Crystal, Space group, System, Method, Result
ordered Hg₀.₂Zn₀.₈Te, "I4̄m2, no. 119", under 6 GPa, r2SCAN, volume 27.0 Å³ per atom
ordered Ba₀.₅Ca₀.₅F₂, "Cmc2₁, no. 36", -, HSE06, calculated band gap 8.47 eV
BaAu, R-3m, -, HSE06, formation energy -0.62 eV per atom
CaNb2O6, C2/m, -, BEEF-vdW, mean electron effective mass 1.28 electron masses